DFT results

triclinic FePt2Sn4 (P-1), Ru-for-Fe substitution (RuFe), 1 in 4 / MACE-MPA-0 (machine-learned potential) / substitution energy -0.18 eV
rhombohedral Al6C3N2 (R-3m), As-for-Al substitution (AsAl) (next to 3 C), 1 in 18 / MACE-MPA-0 (machine-learned potential) / substitution energy 1.24 eV